DFT results

Calculations on a free-standing (100) slab, 0.69 nm thick, of cubic Al2Sc (Fd-3m) (7 atomic planes, top and bottom surfaces terminated by aluminum) with PBEsol on rescaled r²SCAN geometries (remark: not checked against measurements; the relaxation wasn't fully converged) yield an excess energy with respect to bulk at 0 K with metallic aluminum as the reference for surplus atoms of 0.480 eV atom⁻¹ and a 0 K surface excess energy per nominal area with a metallic Al reservoir for off-stoichiometric atoms of 1.49 J m⁻². With r²SCAN, we obtain for an isolated [100] nanowire with a diameter of 0.61 nm, made of orthorhombic RhSi (Pnma) (Rh6Si6 per period, 12 atoms in total) (remark: not checked against measurements; magnetic here, unlike the bulk, perhaps spuriously) an energy ΔE above the bulk crystalline phase (T = 0 K) of 1.199 eV atom⁻¹ and a surface excess energy based on nominal area at 0 K of 2.16 J m⁻². With RPBE on rescaled r²SCAN geometries, we obtain for an isolated [10-10] nanowire with a diameter of 0.45 nm, made of hexagonal TaSi2 (P6222) (Ta3Si6 per period, 9 atoms in total) (remark: not checked against measurements; partly reconstructed from the ideal cut) an energy ΔE above the bulk crystalline phase (T = 0 K) of 1.551 eV atom⁻¹ and a surface excess energy based on nominal area at 0 K of 1.89 J m⁻². Calculations on an isolated [111] nanowire with a diameter of 0.81 nm, made of cubic OsAl (Pm-3m) (Al10Os10 per period, 20 atoms in total) with RPBE on rescaled r²SCAN geometries (remark: not checked against measurements; partly reconstructed from the ideal cut) yield an energy ΔE above the bulk crystalline phase (T = 0 K) of 1.001 eV atom⁻¹ and a surface excess energy based on nominal area at 0 K of 2.36 J m⁻². With PBEsol on rescaled r²SCAN geometries, we obtain for a free-standing (110) slab, 1.19 nm thick, of cubic ScAl (Pm-3m) (number of atomic layers N = 5) (remark: not checked against measurements) an energy ΔE above the bulk crystalline phase (T = 0 K) of 0.291 eV atom⁻¹ and a surface excess energy based on nominal area at 0 K of 1.47 J m⁻². Calculations on an isolated [100] nanowire with a diameter of 1.15 nm, made of tetragonal Al3Hf (I4/mmm) (D0₂₂ structure, 24 atoms per repeat, Al18Hf6) with RPBE on rescaled r²SCAN geometries (remark: not checked against measurements; partly reconstructed from the ideal cut) yield an energy ΔE above the bulk crystalline phase (T = 0 K) of 0.687 eV atom⁻¹ and a surface excess energy based on nominal area at 0 K of 1.82 J m⁻². Calculations on an isolated [100] nanowire with a diameter of 1.01 nm, made of cubic TaC (Fm-3m) (Ta16C16 per period, 32 atoms in total) with PBEsol on rescaled r²SCAN geometries (remark: not checked against measurements) yield an energy ΔE above the bulk crystalline phase (T = 0 K) of 0.636 eV atom⁻¹ and a surface excess energy based on nominal area at 0 K of 2.33 J m⁻². Calculations on a free-standing (110) slab, 0.66 nm thick, of tetragonal Os2Al3 (I4/mmm) (number of atomic layers N = 3) with RPBE on rescaled r²SCAN geometries (remark: not checked against measurements) yield an energy ΔE above the bulk crystalline phase (T = 0 K) of 0.521 eV atom⁻¹ and a surface excess energy based on nominal area at 0 K of 1.97 J m⁻². Calculations on a free-standing (10-10) slab, 0.72 nm thick, of hexagonal Re (P63/mmc) (6 atomic planes, both surfaces ending in Re 0.80 Å above the adjacent plane as cut) with PBEsol on rescaled r²SCAN geometries (remark: not checked against measurements) yield an energy ΔE above the bulk crystalline phase (T = 0 K) of 0.843 eV atom⁻¹ and a surface excess energy based on nominal area at 0 K of 3.31 J m⁻².